compound; space group; case; functional; ionization potential (IP) [eV]
FeTiSbO₆; No. 102; (110) facet; r2SCAN+U; 7.65
Li5AlO4; Pmmn; (011) surface; DFT-r2SCAN; 4.97
Rb₂AgAs; No. 63; (100) facet; r2SCAN+rVV10; 1.81
CaFe2O4-type SrIn₂O₄; -; (100) facet; DFT-r2SCAN; 3.81